Calculated properties

crystal	method	result
As for Si in plane 5 (site 1, with 4 Si as neighbours) at a contact of amorphous Ti0.50Si0.50 on Si, sample 11	r2SCAN (VASP, relaxed)	segregation energy from the bulk -0.23 eV; shift of the electron barrier -0.565 eV; volume added by the dopant 2.31 Å³
O hopping along Si⁰-Si²⁺-O at a thick Si(001)/SiO2 interface, model D (entry 16: Si-Si 2.31 Å, Si-O-Si 132°)	HSE06 (CP2K, on relaxed structures)	formation energy relative to the atom in crystalline Si -0.576 eV; energy change in the hop 5.25 eV